At the r2SCAN+rVV10 level, the band of the symmetric N-H stretch of NH2 bonded to Hf and Si (one mode per cell) at the reacting site after the step N-H* + HfCl4 → N-HfCl3* + HCl on Si(100)-(2×1) surface made up of H–Si–Si–NH$_2$ dimers with all NH$_2$ groups on one side of the row (1.2 nm² per periodic cell) (remark: the product may have lower forms) shows a mean length of the stretching bonds of 1.020 Å and a Cartesian force constant between the bond's two atoms (along the bond) of 39.2 eV/Å². According to GGA-PBEsol, the band of the O-H stretch of OH bonded to Hf (the highest in wavenumber of 3 such; one mode per cell) at the reacting site before the step Hf-O-H* + HfCl4 → Hf-O-HfCl3* + HCl (earlier: HfCl4 binds at O-H and loses Cl as HCl, then H2O replaces the grafted group's Cl with OH, releasing HCl (three times)) on α-cristobalite SiO$_2$(101) surface with 4.9 single silanol groups per nm² (1.6 nm² per periodic cell) has a mean length of the stretching bonds of 0.964 Å. At the GGA-PBEsol level, the band of the C-H stretch of CH bonded to two C and Hf (8 modes per cell) at the reacting site after the step N-H* + Hf(MeCp)2Me(OMe) → N-Hf(MeCp)2(OMe)* + CH4 on β-Si$_3$N$_4$(0001) with 6.0 NH$_2$/nm² and 6.0 NH/nm² (1.5 nm² per periodic cell) (remark: the product may have lower forms) shows a mean length of the stretching bonds of 1.091 Å.